Simulation summary

compound, symmetry, theory, MLIP-predicted c-axis CTE at 300 K [ppm/°C], lab value
Zr5Si3N, P63/mcm, "a learned potential, quasi-harmonic to first order, on a structure that the potential relaxed and DFT didn't", 13.5, -
YZr26P27, Fm-3m, "a learned potential, quasi-harmonic to first order, on a structure that the potential relaxed and DFT didn't", 8.3, -
Mn5Si3-type Ti5Si3, -, "a learned potential, quasi-harmonic to first order, on a structure that the potential relaxed and DFT didn't", 12.9, "linear thermal expansion coefficient 15.61 10⁻⁶/K (hexagonal, along c)"
TiIrGe, Pnma, "a learned potential, quasi-harmonic to first order, on a structure that the potential relaxed and DFT didn't", 12.2, -
MoB3, R-3m, "a learned potential, quasi-harmonic to first order, on a structure that the potential relaxed and DFT didn't", 5.6, -